DFT results

| crystal | case | theory | ground-state partial charge on lutetium from Bader analysis [e] |
|---|---|---|---|
| baddeleyite-type hafnium(IV) oxide | Lu_Hf–Ti_Hf, charge -1, atom: Lu with 7 O at 2.14 to 2.33 Å, part of the defect | DFT-r2SCAN | 2.21 |